Computed values

ordered Mg₀.₅Zn₀.₅O(112̄0) slab (P3m1), 8.2 Å film by PBEsol -> ionisation energy 5.76 eV
SnHfS₃(010) slab (Pnma), 5.5 Å film by PBEsol -> electron affinity (EA) 4.14 eV